Simulation summary

We ran transition-state theory on rev-vdW-DF2//r2SCAN+rVV10 on the reaction Cu(hfac)2 → C10HCuF12O4* + H* (by C-H scission; Cu(hfac)2 = bis(hexafluoroacetylacetonato)copper) at a full inhibitor layer of (dimethylamino)trimethylsilane (bound by SiMe3(NMe2) → SiC5H14N* + ½ H2; 1.9 per nm²) on bare (0001) face of ruthenium (1.57 nm² cell, gas at 10 Pa) (remark: not checked against measurements; an unconfirmed saddle; the inhibitors move aside, over an unknown barrier; with estimated vibrations) and found that its base-10 logarithm of the reverse rate coefficient in s⁻¹ at 250 °C is 7.0 and its log10 of the reactive sticking coefficient at 250 °C is -4.8.
When the reaction [C4H9S]* + Hf(OiPr)4 → OiPr* + [C4H9S]Hf(OiPr)3 (Hf(OiPr)4 = tetraisopropoxohafnium) at a full inhibitor layer of butanethiol (bound by BuSH → C4H9S* + ½ H2; 6.1 per nm²), less one molecule per cell, on bare Cu(111) (1.48 nm² cell, gas at 10 Pa) is calculated with transition-state theory on r2SCAN+rVV10 (remark: not checked against measurements; a higher saddle may lie on the way; a surface atom is drawn up, over an unknown barrier; an inhibitor lifts off the surface, over an unknown barrier; from a constrained structure, not a true saddle; the true top may be higher; with estimated vibrations), the log10 of the attempt frequency for reaction from the adsorbed state in s⁻¹ at 250 °C is 12.5 and the base-10 logarithm of the unimolecular rate constant from the adsorbed state in s⁻¹ at 250 °C is -16.8.
When the reaction [C6H6N]* + HfCl4 → Cl* + [C6H6N]HfCl3 at a full inhibitor layer of aniline (bound by aniline + NH2* → C6H6N* + NH3; 3.8 per nm²) on aminated (001) surface of monoclinic HfO2 with bridging NH2 and OH densities of 3.8 and 3.8 nm⁻², respectively (1.06 nm² cell, gas at 10 Pa) is calculated with transition-state theory on optB88-vdW//r2SCAN+rVV10 (remark: not checked against measurements; in the adsorbed product the ligand only bridges to the surface; no saddle was found; the products lie above the transition state; the slab has a lower form; with estimated vibrations), the log10(net TOF / s⁻¹) at 150 °C, without competing reactions is -8.4, the log10(net TOF / s⁻¹) at 250 °C, without competing reactions is -5.8 and the log10(net TOF / s⁻¹) at 350 °C, without competing reactions is -4.0.
When the reaction Mo(cht)(CO)3 → Mo(cht)(CO)2* + CO* (and then CO leaves to the gas; Mo(cht)(CO)3 = tricarbonyl(cycloheptatriene)molybdenum) at a full inhibitor layer of pyridine (bound by pyridine → C5H4N* + ½ H2; 4.5 per nm²), less one molecule per cell, on clean TiN(100) (1.78 nm² cell, gas at 10 Pa) is calculated with transition-state theory on rev-vdW-DF2//r2SCAN+rVV10 (remark: not checked against measurements; a spectator ligand has slipped on or left its metal; an unconfirmed saddle; its electronic state is in doubt; with estimated vibrations), the log10(net TOF / s⁻¹) at 150 °C, without competing reactions is -20.8, the log10(net TOF / s⁻¹) at 250 °C, without competing reactions is -17.5 and the log10(net TOF / s⁻¹) at 350 °C, without competing reactions is -15.1.
When RuO4 adsorbed on α-cristobalite SiO2(101) with 4.9 OCH3 per nm² (1.63 nm² cell, gas at 10 Pa) is calculated with transition-state theory on HSE06-D3(BJ)//r2SCAN+rVV10 (remark: not checked against measurements), the common logarithm of the fraction of sites occupied by the intact molecule at equilibrium at 250 °C, disregarding reactions is -7.5.
We ran transition-state theory on optB88-vdW//r2SCAN+rVV10 on (cyclopentadienyl)trimethoxohafnium adsorbed on a full inhibitor layer of butanethiol (bound by BuSH → C4H9S* + ½ H2; 6.1 per nm²) on bare (110) face of tungsten (1.48 nm² cell, gas at 10 Pa) (remark: not checked against measurements; with estimated vibrations) and found that its common logarithm of the fraction of sites occupied by the intact molecule at equilibrium at 250 °C, disregarding reactions is -9.6.
When the reaction Mo(PhEt)2 → Mo(PhEt)* + PhEt (Mo(PhEt)2 = bis(ethylbenzene)molybdenum) on amorphous Si2N2O with 1.7 NH2, 3.4 OH and 3.4 NH per nm² (1.18 nm² cell) is calculated with rev-vdW-DF2//r2SCAN+rVV10 (remark: r2SCAN+rVV10 missed its lab check on barriers; a lower path may exist; a spin crossing wasn't calculated; a structure isn't fully relaxed; crowded by its periodic images; its edge-sharing tetrahedra may be unusually reactive; one patch of a glass that a learned potential made; the products lie above the transition state; the saddle may be that of another motion; the slab has a lower form), the activation energy Ea referenced to the adsorbed state is 2.95 eV and the apparent activation energy relative to the separated reactants is 2.14 eV.
When the reaction O-H* + Ru(EtCp)(dmpd) → O-Ru(dmpd)* + EtCpH (Ru(EtCp)(dmpd) = (2,4-dimethylpentadienyl)(ethylcyclopentadienyl)ruthenium) on amorphous TiO2 with 4.1 OH per nm² (1.46 nm² cell, gas at 10 Pa) is calculated with transition-state theory on HSE06-D3(BJ)//r2SCAN+rVV10 (remark: r2SCAN+rVV10 missed its lab check on sticking probabilities; one patch of a glass that a learned potential made), the log10(net TOF / s⁻¹) at 150 °C, without competing reactions is -13.8, the log10(net TOF / s⁻¹) at 250 °C, without competing reactions is -7.8, the log10(net TOF / s⁻¹) at 350 °C, without competing reactions is -5.0 and the log10(net TOF / s⁻¹) at 450 °C, without competing reactions is -4.0.
When the reaction MoO2Br* + H2 → MoHOBr(OH)* on amorphous Al2O3 with 7.2 OH per nm² plus the O-MoO2Br* groups left by O-H* + MoO2Br2 → O-MoO2Br* + HBr (1.11 nm² cell, gas at 10 Pa) is calculated with transition-state theory on rev-vdW-DF2//r2SCAN+rVV10 (remark: not checked against measurements; one patch of a glass that a learned potential made; the product can fall back, so it assumes a further step that takes 1 s; the slab has a lower form; with estimated vibrations), the log10(net TOF / s⁻¹) at 150 °C, without competing reactions is -17.7, the log10(net TOF / s⁻¹) at 250 °C, without competing reactions is -16.4, the log10(net TOF / s⁻¹) at 350 °C, without competing reactions is -15.6 and the log10(net TOF / s⁻¹) at 450 °C, without competing reactions is -15.0.
We ran transition-state theory on rev-vdW-DF2//r2SCAN+rVV10 on the reaction O-H* + Ru(EtCp)2 → O-Ru(EtCp)* + EtCpH (Ru(EtCp)2 = bis(ethylcyclopentadienyl)ruthenium) at a full inhibitor layer of 3-hexyne (bound by hexyne + H* → C6H11*; 2.8 per nm²), less one molecule per cell, on wurtzite CoO(0001) with 5.7 bridging OH per nm² (a model of cobalt's native oxide) (1.40 nm² cell, gas at 10 Pa) (remark: not checked against measurements; this method nearly closes the oxide's gap; with estimated vibrations) and found that its log10(net TOF / s⁻¹) at 150 °C, without competing reactions is -23.6, its log10(net TOF / s⁻¹) at 250 °C, without competing reactions is -19.3 and its log10(net TOF / s⁻¹) at 350 °C, without competing reactions is -16.4.